{"compound": "In3GaSn3 intermetallic", "space_group": "P-1", "method": "r²SCAN", "calculated E_g [eV]": 0.00}